With RPBE, we obtain for a dangling bond on a Ga atom back-bonded to two As and one O, near the interface between Al2O3 and GaAs(001) terminated by Ga (0.8 Å into the GaAs from interface 1, the upper cation-terminated (001) face of GaAs against Al2O3, total charge 0, reaction: among the atoms of Ga-H + HF, a step that breaks Ga-H, Al-O, Al-O, O-Al and F-H and forms Ga-O, O-Al, O-Al, Al-F, Al-F, Al-O, Al-O and H-H) (remark: one path at one site in one model; the start is hardly a minimum; the products have a lower arrangement; not checked against measurements) an EFS − EIS of -1.22 eV.